Calculated properties

compound  symmetry  method  modulus of rigidity [GPa]  Young's modulus E [GPa]
trigonal Ni$_3$Al$_2$Ge  P$\bar{3}$m1  r2SCAN  64  172